[r²SCAN on r²SCAN+rVV10 geometries] bare TiN(100), C atom (bonded to 2 H and 2 C) of intact adsorbed EtCOOH, coverage 0.86 per nm² (remark: at best metastable, as a reacted form is lower): net Bader charge of the carbon atom in the ground state = 0.09 e
[HSE06 (partly with r²SCAN force constants) + T-matrix and Boltzmann transport] alpha-germanium, interstitial C atom, charge state +1, 1 unpaired electron, free-carrier scattering neglected, defect concentration 1 × 10²⁰ cm⁻³ (remark: the same calculation in r2SCAN missed its lab check on dopants that give free carriers; leaves out scattering by the defect's spin or reorientation; rough, as its electronic state depends on the k-points): average phonon-defect scattering rate at 0.5 THz = 0.099 ns⁻¹, average phonon-defect scattering rate at 1 THz = 2.3 ns⁻¹, average phonon-defect scattering rate at 1.5 THz = 37 ns⁻¹, average phonon-defect scattering rate at 2 THz = 82 ns⁻¹, average phonon-defect scattering rate at 3 THz = 44 ns⁻¹, average phonon-defect scattering rate at 4 THz = 39 ns⁻¹
[scalar-relativistic r²SCAN] O–Pd pair (neutral atoms, isolated), different orbitals for different spins, lowest state found: N↑ − N↓ at 0.2 Å separation = 2, N↑ − N↓ at 0.25 Å separation = 2, N↑ − N↓ at 0.3 Å separation = 2, N↑ − N↓ at 0.35 Å separation = 2, N↑ − N↓ at 0.4 Å separation = 2, N↑ − N↓ at 0.45 Å separation = 2
[rev-vdW-DF2//r²SCAN+rVV10] a-SiO2 with a surface OH coverage of 4.1 per nm², reaction O-H* + Hf(MeCp)2Me(OMe) → O-Hf(MeCp)2Me* + MeOH (Hf(MeCp)2Me(OMe) = methoxo(methyl)bis(methylcyclopentadienyl)hafnium) at a full inhibitor layer of trimethoxy(propyl)silane (bound by Si(nPr)(OMe)3 + H* → SiC5H13O2* + CH4O; 2.8 per nm²), less one molecule per cell,, surface cell area 1.45 nm² (remark: not checked against measurements; one patch of a glass that a learned potential made; the slab has a lower form): apparent barrier (transition state vs. separated reactants) = 0.20 eV, E_TS − E_IS, with the adsorbed state as initial state (IS) = 0.97 eV, ΔE‡ shift of the TS level by the inhibitor (inhibited − uninhibited, best site on each) = 0.92 eV, overall reaction energy, separated reactants to separated products = 0.16 eV
[ωB97X-D3(BJ)] gas-phase reaction CoCp(CO)2 + Si(NH2)4 → Co(NH2)(CO)2 + Si(NH2)3(cyclo[CHCHCHCHCH]), second reactant: a molecular model of an amino group; surface modeled: silicon nitride: r(Co–C) of the reacting bond in the first reactant = 2.06 Å, MBO of the reacting Co–C bond in reactant 1 = 2.08, Co partial charge in the first reactant (Hirshfeld scheme) = 0.00 e, R_Si–N (reacting bond in reactant 2) = 1.72 Å, Mayer bond index for the Si-N bond that reacts in the second reactant = 1.18, net atomic charge of Si in the second reactant from Hirshfeld analysis = 0.46 e
[HSE06+rVV10 on r²SCAN+rVV10 geometries] single Al adatom on suspended graphene containing a divacancy with its 4 edge atoms alternately replaced by N and O (remark: the same calculation in r2SCAN+rVV10 missed its lab check): E_bind at the most favourable binding site, free-atom reference, positive when bound = 3.72 eV, energy at the most stable site relative to an adatom on the pristine sheet = -2.58 eV
[r²SCAN on HSE06 geometries] diamond cubic silicon (Fd-3m, #227), substitutional S impurity, charge +1, spin 1/2, about C3v symmetry, nucleus: Si with 4 Si at 2.35 to 2.37 Å, 3.76 Å from the atom with the most spin, mean of 6 alike (remark: the isotropic part lacks core polarization): ²⁹Si Fermi contact term = -9.44 MHz, anisotropic HF interaction constant b for ²⁹Si (defined by A∥ = a + 2b) = -0.59 MHz
[CCSD(T)//ωB97X-D3(BJ)] gaseous Si(SiH3), name: (silyl)silicon: AIE = 7.65 eV
[ωB97X-D3(BJ)] the reactant complex of the gas-phase reaction CH3CH2OH + Si(OCH3)(OSiH3)3 → Si(OH)(OSiH3)3 + CH3CH2OCH3, singlet; second reactant: a molecular model of a methoxy group; surface modeled: silica: d(H–O) for the bond broken by the reaction = 0.97 Å, Mayer bond order (MBO) of the H–O bond cleaved during the reaction = 0.94, d(C–O) for the bond broken by the reaction = 1.42 Å, Mayer bond order (MBO) of the C–O bond cleaved during the reaction = 0.87, H–O distance (bond formed in the reaction) = 2.08 Å, Mayer bond index of the H-O bond that the reaction creates = 0.03
[r2SCAN] one Cl atom replacing one O atom in amorphous In-Ga-Zn oxide (In:Ga:Zn atomic ratio 3:2:1), E_F = CBM, chemical-potential references ½Cl2, ½O2 (remark: a learned potential made the glass; not checked against measurements; some of its traps are shallow in r2SCAN, and may ionise in a larger cell): formation energy spread (1σ) over sites at charge -1 = 0.81 eV
[harmonic transition-state theory on optB88-vdW//rev-vdW-DF2] reaction Ni(CH3N(CH3)CHCH(CH3)O)(dmap)* → Ni(dmap)* + CH3N(CH3)CHCH(CH3)O* on Ni/Si-terminated NiSi(111), dmap: 1-dimethylamino-2-propoxide (remark: the same calculation in rev-vdW-DF2 missed its lab check on barriers; the saddle has no imaginary mode on a rigid slab; the barrier may be too low, as DFT didn't follow the whole path): log10 of the forward rate constant in s⁻¹ at 200 °C = 10.7, log10 of the forward rate constant in s⁻¹ at 300 °C = 11.1, log10 of the forward rate constant in s⁻¹ at 400 °C = 11.4, log₁₀(k_−1/s⁻¹), reverse step, per site with θ = 1 for each reacting adsorbate, T = 300 °C = -2.1
[LDA on r²SCAN geometries] hexagonal rhenium (P63/mmc, #194), (0001) I1 intrinsic stacking fault, ε_xx = ε_yy = −2%, with x and y in the plane (remark: not checked against measurements): planar fault energy = 75.7 mJ/m²